First-principles data

| crystal | symmetry | method | remark | alloy formation enthalpy from the C2/c parent compounds MgGeO3 and ZnGeO3 [meV atom⁻¹] |
|---|---|---|---|---|
| MgZnGe2O6 | C2/c | r2SCAN+D3(BJ) | doubtful: it includes the strain energy of another functional's geometry | -2.398 |